Computed values

[DFT (PBEsol)] Al1 Pd2 Zr3 (space group #123): density of states within about 0.2 eV of the Fermi level = 0.845 states/eV per atom, shear modulus (Hill average) = 49.73 GPa, Young's modulus (Hill average) = 132.7 GPa, elastic constant C11 = 170.6 GPa, elastic constant C12 = 97.34 GPa, elastic constant C13 = 117.7 GPa